Simulation summary

When Pmmn Ag3Sn(100) on Pm-3m SrMg(111) is calculated with r2SCAN+rVV10, the interface separation energy is 1.61 J m⁻², the minimum interfacial distance is 2.75 angstrom and the ΔΦ (film relative to the substrate) is 1.56 eV. When the KErS₂(101̄4)/WSe₂(0001) interface is calculated with r2SCAN+rVV10, the interface separation energy is 0.325 J m⁻², the minimum interfacial distance is 3.45 angstrom and the interface dipole (ID) is -0.153 eV. We ran r2SCAN+rVV10 on the Nd₂O₂Se(0001)/Ta₃N₅(001) interface and found that its interface separation energy is 1.70 J m⁻², its minimum interfacial distance is 2.02 angstrom and its interface dipole (ID) is -0.109 eV. When P63/mmc NiSb(10-10) on Pnma TiSi(110), fit 2 is calculated with r2SCAN+rVV10, the interface separation energy is 2.03 J m⁻², the minimum interfacial distance is 2.35 angstrom and the ΔΦ (film relative to the substrate) is 0.277 eV. When P21/c HfO2(10-1) on I41/a BaAu2O4(100) is calculated with r2SCAN+rVV10, the interface separation energy is 2.09 J m⁻², the minimum interfacial distance is 1.94 angstrom and the interface dipole (ID) is -0.132 eV. We ran r2SCAN+rVV10 on the Li₂O(111)/BAs(111)B interface and found that its interface separation energy is 1.98 J m⁻², its minimum interfacial distance is 1.37 angstrom and its interface dipole (ID) is -4.69 eV. We ran r2SCAN+rVV10 on the Li(111)/RuGa₂(010) interface (remark: this method failed a lab check: work of separation) and found that its interface separation energy is 2.57 J m⁻². When the Ta₂N(101̄0)/α-W(110) interface is calculated with r2SCAN+rVV10, the interface separation energy is 4.51 J m⁻², the minimum interfacial distance is 2.17 angstrom and the ΔΦ (film relative to the substrate) is -0.707 eV.